Simulation summary

ZnAl2SnN4 (Pc); DFT (r2SCAN); density ρ: 5.16 g/cm3; E_compound − E_competing phases: 0 meV atom⁻¹; atomisation energy per atom: 4.74 eV/atom
actinium phosphide (AcP) (Fm-3m), temperature: 900, bands: hse06, carriers: electrons, doping: 19; phonons at Γ and the response to a field (r2SCAN); ε_static as supplied to AMSET: 45.0; effective polar-mode energy Epo: 32 meV
KAgTe (11-23) (P6_3/mmc); r2SCAN+rVV10; surface energy: 0.48 J/m^2
TlCuCd2Sb2Se2S4 (I-42m), temperature: 300; Boltzmann equation in the hybrid HSE06; anisotropy factor κ_lat(max)/κ_lat(min) at T = 300 K from the BTE with the HSE06 hybrid functional: 1.01; mean fractional phonon linewidth ⟨Γ/ω⟩ at T = 300 K from HSE06: 6.0 %; HSE06 coherence fraction κC/(κP + κC) at 300 K: 49 %
Au4Al3 (R-3m); DFT (r2SCAN); ΔEf: -0.30 eV/atom
ScTi4C4O (I4/mmm), spin-orbit: if heavy; phonons alone in r2SCAN, at 300 K; phonon-limited electrical resistivity at 300 K: 15.11 uOhm cm; electron MFP at 300 K (r²SCAN, incl. SOC correction if any): 14.6 nm
Sr6Ca2YO9 (P-3m1); DFT (r2SCAN); ρph(300 K) along the best-conducting direction (r2SCAN, SOC-corrected where applicable): 89.14 uOhm cm
Ca3Fe2O7 (Cmc21); r2SCAN, harmonic; min. optical phonon freq. at Γ (DFT-r2SCAN, neg. if imag.): -250 cm^-1; highest Γ-point phonon frequency without LO-TO splitting (r2SCAN): 606 cm^-1; lowest wavenumber of the cell-doubling phonons calculated with r2SCAN (negative if imaginary): -242 cm^-1; largest imaginary phonon frequency (r2SCAN, given as negative, 0 if none): -250 cm^-1; upper limit of the r2SCAN phonon spectrum: 612 cm^-1
Na4ScAs (P4/nmm), (110) surface; DFT (r2SCAN); E_vac − EF: 2.89 eV
Sr2Th2As3P (R-3m); r2SCAN+rVV10; density ρ: 6.44 g/cm3; E_compound − E_competing phases: 5 meV atom⁻¹; atomisation energy per atom: 5.26 eV/atom
barium monogermanide (BaGe) (Cmcm), spin-orbit: if heavy; linear response in r2SCAN; total EPC strength: 0.18
NaMgScTeSe2 (R3m); r2SCAN with spin-orbit coupling; VBM spin splitting (r2SCAN): 0.000 meV; linear-in-k spin-splitting parameter of the valence band edge from r²SCAN: 0.00 eV Å; Rashba character of the spin texture around the valence band maximum in r²SCAN: 0.00 %; CB-edge spin splitting Δc from r2SCAN: 0.000 meV; linear-in-k spin-splitting parameter of the conduction band edge from r²SCAN: 0.07 eV Å
Mg3Al4C4S (R-3m); Meep, on r2SCAN with the gap of HSE06; efficiency η of a metalens zone (λ = 633 nm): 67 %
HgZnSeS (I2_12_12_1); DFT (r2SCAN); density ρ: 6.48 g/cm3; E_compound − E_competing phases: 60 meV atom⁻¹; atomisation energy per atom: 2.42 eV/atom
marcasite iron disulfide, temperature: 600, doping: 21; r2SCAN's bands with HSE06's correction to the gap (with spin-orbit coupling); theoretical CBM − VBM energy difference with spin-orbit interaction (negative for overlap): 2.22 eV
SbTe5 (001) (P2/m); r2SCAN+rVV10; surface energy: 0.47 J/m^2
SiO(SO3) (Pna2_1); hybrid DFT (HSE06); theoretical band gap: 6.78 eV
CsBa2LaNi8P8 (P4/nmm); DFT (r2SCAN); elastic shear modulus: 38 GPa; Young modulus: 98 GPa
Cu9Sc5Se12 (Cm), temperature: 300, bands: hse06, carriers: electrons, doping: 19; perturbation theory (r2SCAN); clamped-ion permittivity ε∞ used for AMSET transport calculations: 11.9
Rh3Sn2Ge (P-6); DFT (r2SCAN); net spin moment: 0.00 μ_B/atom
Li2Th2Si3 (Cmcm); DFT (r2SCAN); elastic shear modulus: 51 GPa; Young modulus: 128 GPa
LaSb3Te7Se2 (C222_1); DFT (r2SCAN); elastic shear modulus: 11 GPa; Young modulus: 27 GPa
Cs2CaP2O6 (01-12) (R-3m); r2SCAN+rVV10; surface energy: 0.63 J/m^2
Ba2Pd (P4_2/mnm), wavelength: 633, thickness: 10; DFT (PBEsol); CIELAB yellow-blue coordinate b*: 14; CIELAB chroma: 16; flat-surface absorptance averaged over the solar spectrum: 49 %; light transmittance τv of a layer of thickness 10 nm under daylight illumination: 52 %; width of the photon-energy range with indefinite permittivity: 0.00 eV; difference in reflectivity between polarization directions at a wavelength of 633 nm: 9 points